DFT results

[DFT-PBEsol] InGa3O6 (indium gallium oxide) in #146, substitutional Zn on the Ga site (site 2 of 3), doped with 16.7% zinc: largest atomic spin magnetic moment = 0.124 Bohr magnetons
[DFT (LDA)] orthorhombic PdGe(010) surface, 7.1 Å slab: N(E) within ~0.4 eV of EF = 0.427 states/eV per atom
[PET-OMAD-S (machine-learned potential)] IrPt3 in Pm-3m: ΔH_mix from the Fm-3m end members Pt and Ir = 63.29 meV atom⁻¹
[DFT-HSE06] ScAgS2 (scandium silver sulfide) in #160, (11-20) facet, 7.4 Å slab: E_vac − E_CBM = 3.49 eV
[PBE+D3(BJ)] WTeSe in #6, sheet, 1 layer thick: mean nearest-neighbor separation = 2.622 Å, z_max − z_min of the atomic positions = 3.994 Å, length of lattice vector a = 3.355 Å, cell length b = 6.077 Å
[DFT-PBEsol] Pb2SSe(11-20) surface in #166, 8.6 Å slab: E_vac − E_CBM = 3.38 eV
[DFT-r2SCAN] Th-Ni-In compound ThNiIn in #189, (10-10) facet, 12.5 Å slab: N(E) within ~0.2 eV of EF = 0.676 states/eV per atom
[DFT-PBE] AlGa2P2Sb(11-20) surface in #156, 4.1 Å slab: ionisation energy = 5.45 eV
[DFT (LDA)] Sc2CO(10-10) surface in #166, 4.6 Å slab (remark: doubtful: it includes the strain energy of another functional's geometry): surface formation energy = 2.89 J m⁻²
[DFT-PBE] KO4I in #88, substitutional Se on the I site, 1 out of 4: length of lattice vector a = 5.834 Å, lattice constant c = 13.17 Å
[PET-OMat-S (machine-learned potential)] Co2Ni4P3 (cobalt nickel phosphide) in #38: arithmetic mean of the Voigt and Reuss shear moduli = 63.40 GPa, Hill-averaged Young's modulus = 172.7 GPa, highest Gamma-point phonon wavenumber of the calculated cell = 421.6 cm^-1, Poisson's ratio from the Hill-averaged bulk and shear moduli = 0.362, longitudinal sound velocity vl (polycrystalline) = 6.230 km/s, polycrystalline shear wave velocity = 2.897 km/s
[PET-OMat-S (machine-learned potential)] Fe2P-type Pd2Ge: cell volume per atom = 15.4 Å^3/atom